Calculated properties

Within DFT (PBEsol), SnCaZn₂Hf₄O₁₂ (Immm) is found to have a mean distance from Ca to its 4 nearest neighbours of 2.256 Å.